orthorhombic Ag8CoSn3Te4S8 (space group Fmm2) by r²SCANh => magnetic moment per atom 0.13 μB/atom